With r²SCAN, we obtain for GaO (gallium monoxide) (Amm2) a density ρ of 4.20 g/cm^3 and a cohesive energy per atom of 4.52 eV atom⁻¹.
With HSE06+D3, we obtain for BeTe (P63/mmc) a density ρ of 6.31 g/cm^3 and an energy above the lowest-energy combination of other phases of 484 meV/atom. Experimentally, BeTe (F-43m) has a density of 5.09 g/cm³.
Calculations on chalcopyrite-ordered Ga2SbAs with r2SCAN+rVV10 yield a density ρ of 5.51 g/cm^3, an energy above the lowest-energy combination of other phases of 17 meV/atom and a cohesive energy per atom of 3.29 eV atom⁻¹.
Calculations on zirconium tantalum nitride (ZrTa2N) (P4/nmm) with r²SCAN yield a density ρ of 12.59 g/cm^3, an energy above the lowest-energy combination of other phases of 36 meV/atom, a cohesive energy per atom of 7.54 eV atom⁻¹ and a density of states at the Fermi level of 0.62 per eV per atom.
With r²SCAN, we obtain for Mg2TiB6 (P6/mmm) a density ρ of 3.24 g/cm^3, an energy above the lowest-energy combination of other phases of 4 meV/atom, a cohesive energy per atom of 5.52 eV atom⁻¹ and a density of states at the Fermi level of 0.18 per eV per atom.
Calculations on NaTaW2Si6N12 (P-62m) with r²SCAN yield a density ρ of 6.09 g/cm^3, an energy above the lowest-energy combination of other phases of 10 meV/atom and a cohesive energy per atom of 6.17 eV atom⁻¹.
With r2SCAN+D4, we obtain for HfTeO4 (Pca21) a density ρ of 8.01 g/cm^3 and an energy above the lowest-energy combination of other phases of 60 meV/atom.
With r²SCAN, we obtain for beryllium aluminum titanium nitride (Be3AlTi4N7) (P3m1) a density ρ of 4.35 g/cm^3, an energy above the lowest-energy combination of other phases of 57 meV/atom, a cohesive energy per atom of 6.09 eV atom⁻¹ and a density of states at the Fermi level of 0.23 per eV per atom.
Calculations on lanthanum tungsten boride (LaWB4) (Pbam) with GGA-PBEsol yield a density ρ of 8.95 g/cm^3 and an energy above the lowest-energy combination of other phases of 14 meV/atom.
With r²SCAN, we obtain for Li2ScHO2 (P-3m1) a density ρ of 2.58 g/cm^3, an energy above the lowest-energy combination of other phases of 47 meV/atom and a cohesive energy per atom of 4.81 eV atom⁻¹.
Calculations on magnesium niobium nitride (MgNb2N3) (P63/mmc) with r²SCAN yield a density ρ of 6.65 g/cm^3, an energy above the lowest-energy combination of other phases of 91 meV/atom, a cohesive energy per atom of 6.11 eV atom⁻¹ and a density of states at the Fermi level of 0.37 per eV per atom.
With r²SCAN, we obtain for titanium molybdenum carbide (TiMoC2) (I41/amd) a density ρ of 6.86 g/cm^3, an energy above the lowest-energy combination of other phases of 125 meV/atom, a cohesive energy per atom of 6.89 eV atom⁻¹ and a density of states at the Fermi level of 0.46 per eV per atom.
With r²SCAN, we obtain for GdMnNi2Cu2 intermetallic (Imm2) a density ρ of 8.84 g/cm^3, an energy above the lowest-energy combination of other phases of 45 meV/atom, a cohesive energy per atom of 4.27 eV atom⁻¹ and a density of states at the Fermi level of 0.51 per eV per atom.
Calculations on fluorite-type CuAl2 (Fm-3m) with r²SCAN yield a density ρ of 4.14 g/cm^3, an energy above the lowest-energy combination of other phases of -51 meV/atom, a cohesive energy per atom of 3.90 eV atom⁻¹ and a density of states at the Fermi level of 0.27 per eV per atom. When CuAl2 (θ, I4/mcm) is measured, the density is 4.36 g/cm³.
Calculations on rubidium copper oxide (RbCu3O2) (P-3m1) with r2SCAN+U yield a density ρ of 4.42 g/cm^3 and an energy above the lowest-energy combination of other phases of 0 meV/atom.
Calculations on zinc tungsten nitride (ZnWN2) (R3m) with r²SCAN yield a density ρ of 10.89 g/cm^3, an energy above the lowest-energy combination of other phases of 16 meV/atom, a cohesive energy per atom of 5.18 eV atom⁻¹ and a density of states at the Fermi level of 0.02 per eV per atom.